Al2NP [P3m1], (11-20) surface, 5.2 Å film / HSE / theoretical min. direct gap 2.484 eV
Si₃GeSn₂ [I4̄m2] / PW91 / directionally averaged hole effective mass (harmonic mean) 0.088 m_0